Rh(cyclo[CCH2CH2CHCHCH2CH2CH])(EtCp) adsorbed on Rh(211); rev-vdW-DF2; shortest bond from adsorbate Rh to surface Rh 2.59 angstrom; smallest bond length between C of the adsorbate and Rh of the surface 2.04 angstrom; smallest bond length between H of the adsorbate and Rh of the surface 1.92 angstrom; largest C-C bond length inside the adsorbate 1.54 angstrom; max. Rh-C bond length (adsorbate) 2.27 angstrom; d_C–H of the adsorbed species 1.15 angstrom